rev-vdW-DF2//r²SCAN+rVV10 gives the reaction O-H* + Ru(tmm)(CO)3 → O-Ru(CO)3(tmm·H)* (Ru(tmm)(CO)3 = tricarbonyl(trimethylenemethane)ruthenium) at a full inhibitor layer of acetylacetone (enol) (bound by Hacac + OH* → C5H7O2* + H2O; 3.0 per nm²) on hydroxylated ZrO2(-111) in the monoclinic phase, with 4.5 bridging OH/nm² (simulation cell cross-section 1.33 nm²) (remark: not checked against measurements; from a constrained structure, not a true saddle) a transition-state energy (relative to the separated reactants) of 3.17 eV, an activation barrier (from the adsorbed state) of 3.59 eV and a shift of the transition-state energy by the inhibitor (inhibited less uninhibited surface, each at its best site) of 2.78 eV. RPBE//r²SCAN+rVV10 gives the reaction O-H* + MoOF4 → O-MoOF3* + HF on model ruthenium native oxide, disordered RuO2 on Ru(0001), OH density 3.8 per nm² (simulation cell cross-section 1.57 nm²) (remark: r2SCAN+rVV10 missed its lab check on barriers; its electronic state is in doubt; one patch of a glass that a learned potential made) a transition-state energy (relative to the separated reactants) of 0.25 eV.